Calculated properties

Na2Se (Pn-3m) by PET-OMAD-S (machine-learned potential) -> bulk modulus K 12 GPa
Zn3STe2 (P3m1), +1% uniaxial strain along [1-100] by hybrid DFT (HSE06) -> average strain perpendicular to the loading direction -0.276 %